Simulation summary

| crystal | space group | case | functional | remark | result |
|---|---|---|---|---|---|
| Lu4C2TeSe | R3m | - | PET-OMAD-S (machine-learned potential) | - | frequency of the lowest Γ-point optical mode (negative values denote imaginary frequencies) -29.94 cm-1 |
| ScGaAl₂O₆ | Pm, monoclinic | - | GGA-PBEsol | - | effective mass of electrons 0.41 m0 |
| Cu3Mg3P4 | P-43m | - | TPSS | - | D(E) averaged from about 0.2 eV below to about 0.2 eV above EF 0.529 states/eV per atom |
| InB₅N₅P | P3m1, trigonal | - | rVV10 | - | D(E) averaged from about 0.4 eV below to about 0.4 eV above EF 0.155 states/eV per atom |
| MnFePdPt | Pmm2, orthorhombic | on the lattice of MnFePdNi | RPBE | - | D(E) averaged from about 0.2 eV below to about 0.2 eV above EF 0.762 states/eV per atom; mean Fermi velocity ⟨vF⟩ 3.628 10⁵ m/s; degree of spin polarisation around EF -54.53 %; largest on-site spin moment 3.654 μB |
| Sn2SbAuTe5 | P3m1 | - | r²SCAN | doubtful: it includes the strain energy of another functional's geometry | formation energy per atom -0.11 eV/atom |
| Au3Ag2In2Sb3 | Pm | - | r²SCAN | - | mean atomic volume 23.2 A^3/atom |
| BaSb₂Te₄ | - | 2D sheet | GGA-PBEsol | - | nearest-neighbor distance averaged over all atoms 3.107 Å; thickness d from the bottommost to the topmost atom 11.62 Å; a 4.378 Å; ⟨dNN⟩ (Ba site, 6-fold coordination) 3.400 Å |
| TaNb₃As₂Bi₂ | Cm, monoclinic | - | PET-OMat-S (machine-learned potential) | - | frequency of the lowest Γ-point optical mode (negative values denote imaginary frequencies) 76.10 cm-1 |
| spinel Y₂CdS₄ | Fd3̄m, cubic | -0.5% biaxial strain in the (001) plane | r²SCAN+D3(BJ) | - | calculated minimum vertical band gap 1.569 eV |
| ordered Ga₀.₅Al₀.₅Sb | P3m1, trigonal | +1.5% uniaxial strain along [11-20], other dimensions held | PET-MAD-S 1.6 (machine-learned potential) | - | ΔE vs. the undeformed cell 1.944 meV atom⁻¹; uniaxial stress σ (positive in tension) 1.403 GPa |
| In₅PS₄Cl₂ | Amm2, orthorhombic | - | RPBE | - | calculated band gap Eg 1.06 eV |
| ordered Ge₀.₂₅Si₀.₇₅ | Cm, monoclinic | -0.75% uniaxial strain along [100] | GGA-PBEsol | - | mean atomic volume 20.7 A^3/atom |
| Ti2Ta2VN5 | I4mm | - | PET-OMat-S (machine-learned potential) | - | formation energy per atom -1.32 eV/atom |
| CdZnSn₂O₆ | R3, rhombohedral | +3% biaxial strain in the (10-10) plane, other dimensions held | GGA-PBEsol | - | calculated band gap Eg 0.92 eV |
| MnV | P-6m2 | - | MACE-MPA-0 (machine-learned potential) | doubtful: it relaxed to a cell whose proportions differ from the given one's by over 8% | formation energy per atom 0.07 eV/atom |
| Na₉Ga₄ | Cmcm, orthorhombic | -4.5% biaxial strain in the (001) plane, other dimensions held | r²SCAN | - | nearest-neighbor distance averaged over all atoms 2.871 Å; shortest Ga–neighbor distance in the first coordination shell 2.390 Å; maximum first-shell bond length around gallium 2.488 Å |
| SnSi₃C₂Ge₂ | Cm, monoclinic | +0.5% biaxial strain in the (001) plane | GFN1-xTB (tight binding) | - | ΔE vs. the undeformed cell 0.460 meV atom⁻¹; ⟨σ∥⟩ (tension positive) 0.890 GPa |
| PtSi2C2Sn | Imm2 | +2% uniaxial strain along [100], other dimensions held | r²SCAN+SOC | doubtful | D(E) averaged from about 0.2 eV below to about 0.2 eV above EF 0.138 states/eV per atom |
| HfTaTi₂O₈ | Cmmm, orthorhombic | - | GGA-PBE | - | net magnetization 0.08 μ_B/atom |
| CaMn₂Al₉ | P6/mmm, hexagonal | - | GGA-PBE | - | a 8.382 Å; lattice constant c 3.357 Å |
| Mg₄V₂O₉ | P3̄c1, trigonal | - | PBE+U | - | largest on-site spin moment 0.000 μB |
| BaCaTi2O6 | P4mm | +1% uniaxial strain along [110] | rigid-ion Morse (force field) | doubtful | ΔE vs. the undeformed cell 0.953 meV atom⁻¹; uniaxial stress σ (positive in tension) 2.494 GPa |
| NbSi4C5 | P3m1 | - | r²SCAN | - | D(E) averaged from about 0.2 eV below to about 0.2 eV above EF 0.310 states/eV per atom |